DFT results

compound  space group  theory  calculated band gap [eV]
MgIr₂Sn₂  Pmmn  HSE12s  0.00